First-principles data

ZrHfSe2Te2 [P2/m], +3% uniaxial strain along [100]
functional: r²SCAN+rVV10
calculated VBM–CBM gap: 0.0 eV

TaMo2 [Fd-3m]
functional: DFT (r2SCAN)
compression modulus: 246 GPa